Simulation summary

Formula & Space group & Theory & Remark & E_f [eV/atom] \\
\hline
Ag2ScGaS4 (silver scandium gallium sulfide) & I-42m, #121 & LAK & doubtful: it includes the strain energy of another functional's geometry & -1.0 \\